DFT results

## Mg<sub>5</sub>Cd<sub>5</sub>Y<sub>2</sub> (space group Pmmm, #47), m/n superlattice, m = 1, n = 1
r²SCAN results
Cd–neighbour distance averaged over the 12 closest atoms: 3.190 angstrom